r²SCAN+rVV10 predicts that a free-standing (011) slab of monoclinic (P21/c) HfO2 with 8 cation layers (pristine surfaces, ε_biaxial = +3%) (remark: not checked against measurements) has a cation Bader charge averaged over cation layer 1 on both sides (layer 1 = outermost) of 2.58 e, a cation Bader charge averaged over cation layer 2 on both sides (layer 1 = outermost) of 2.65 e, a cation Bader charge averaged over cation layer 3 on both sides (layer 1 = outermost) of 2.66 e and a cation Bader charge averaged over cation layer 4 on both sides (layer 1 = outermost) of 2.66 e.

r²SCAN+rVV10 predicts that a free-standing (100) slab of monoclinic (P21/c) ZrO2 with 5 cation layers (uncovered surfaces) (remark: not checked against measurements) has an average cation Bader charge in cation layer 1 (counted from the surface with the higher vacuum level) of 2.58 e, an average cation Bader charge in cation layer 2 (counted from the surface with the higher vacuum level) of 2.66 e, an average cation Bader charge in cation layer 3 (counted from the surface with the higher vacuum level) of 2.67 e, an average cation Bader charge in cation layer 4 (counted from the surface with the higher vacuum level) of 2.64 e and an average cation Bader charge in cation layer 5 (counted from the surface with the higher vacuum level) of 2.59 e.

r²SCAN+rVV10 predicts that a slab model of the orthorhombic Pca21 Hf0.5Zr0.5O2 (101) surface (free-standing, 8 cation layers) (polar axis c, Hf and Zr in alternate planes, at -3% biaxial strain, with 1 × (OH⁻ added on the positive face and H⁺ added on the negative face) per 35 Å² cell) (remark: not checked against measurements) has a mean QTAIM charge of the cations in cation plane 1 from the surface at the positive end of the polarization of 2.60 e, a mean QTAIM charge of the cations in cation plane 2 from the surface at the positive end of the polarization of 2.64 e, a mean QTAIM charge of the cations in cation plane 3 from the surface at the positive end of the polarization of 2.66 e, a mean QTAIM charge of the cations in cation plane 4 from the surface at the positive end of the polarization of 2.66 e, a mean QTAIM charge of the cations in cation plane 5 from the surface at the positive end of the polarization of 2.66 e and a mean QTAIM charge of the cations in cation plane 6 from the surface at the positive end of the polarization of 2.66 e.

r²SCAN+rVV10 predicts that a free-standing (10-11) film of 6 cation layers cut from hexagonal (P-3m1) La2O3 (hkl relative to a 3.9 Å × 3.9 Å × 6.1 Å cell, unpassivated) (remark: not checked against measurements) has a cation Bader charge averaged over cation layer 1 on both sides (layer 1 = outermost) of 2.01 e, a cation Bader charge averaged over cation layer 2 on both sides (layer 1 = outermost) of 2.08 e and a cation Bader charge averaged over cation layer 3 on both sides (layer 1 = outermost) of 2.07 e.